First-principles data

bare monoclinic HfO2(001), surface O atom (bonded to 2 Hf; 0.2 Å below the adsorbate-free surface's top heavy atom) beside reacted SiCl4 (split into Cl3Si (on Hf and O) and Cl (on Hf)), coverage 0.95 per nm²
functional: HSE06 ΔSCF on r2SCAN+rVV10 geometries
remark: its lab check passed, but had no case like this; the surface is metastable, as it has a lower form; includes a rearrangement of the slab; other products may be lower
BE(O 1s) relative to E$_{vac}$ of the surface prior to adsorption (single-line experimental calibration): 534.98 eV
E$_{B}$(O 1s) − E$_{B}$(substrate O 1s): -1.07 eV

(101) surface of α-cristobalite SiO$_{2}$ with a single-silanol density of 4.9 nm⁻², O atom (in C6H16O4V; bonded to H and V; accepting 2 H bonds from O, donating an H bond to O; one of 2 alike) of the adsorbed product of the step O-VO(OiPr)2* + H2O → O-V(OH)2(OiPr)2* (earlier: VO(OiPr)3 binds at O-H and loses OiPr as iPrOH), surface coverage 0.61 nm⁻²
functional: HSE06 ΔSCF on r2SCAN+rVV10 geometries
remark: its lab check passed, but had no case like this; the product may have lower forms
BE(O 1s) relative to E$_{vac}$ of the surface prior to adsorption (single-line experimental calibration): 537.23 eV
E$_{B}$(O 1s) − E$_{B}$(substrate O 1s): -0.72 eV

bare amorphous Al2O3, surface O atom (bonded to 2 Al, and to Zn of the adsorbate; 0.3 Å below the adsorbate-free surface's top heavy atom) beside intact adsorbed ZnEt2, coverage 0.90 per nm²
functional: r2SCAN ΔSCF on r2SCAN+rVV10 geometries
remark: its lab check passed, but had no case like this; one small patch, and a learned potential made the glass; at best metastable, as a reacted form is lower; a bond of the surface opens
BE(O 1s) relative to E$_{vac}$ of the surface prior to adsorption (single-line experimental calibration): 536.32 eV
E$_{B}$(O 1s) − E$_{B}$(substrate O 1s): -0.55 eV
initial-state term of ΔE$_{B}$(O 1s) relative to the substrate line: -0.21 eV
O 1s XPS shift due to final-state effects, measured from the substrate's own peak: -0.34 eV

hydroxylated hexagonal (wurtzite) ZnO(10-10) with terminal OH at 3.0, bridging OH at 3.0 and H$_{2}$O at 3.0 per nm², surface O atom (bonded to H and Zn, and to Sn of the adsorbate; donating an H bond to O; 0.1 Å below the adsorbate-free surface's top heavy atom; one of 2 alike) beside the adsorbed product of the step O-H* + Sn(NMe2)4 → O-Sn(NMe2)3* + HNMe2, surface coverage 0.75 nm⁻²
functional: PBEsol ΔSCF on r2SCAN+rVV10 geometries
remark: its lab check passed, but had no case like this; the product may have lower forms
BE(O 1s) relative to E$_{vac}$ of the surface prior to adsorption (single-line experimental calibration): 535.86 eV
E$_{B}$(O 1s) − E$_{B}$(substrate O 1s): 0.81 eV